DFT results

| Compound | Symmetry | Functional | Computed minimum direct band gap [eV] |
|---|---|---|---|
| CsRbGa2O7B2 | C2221, No. 20 | DFT-HSE06 | 5.36 |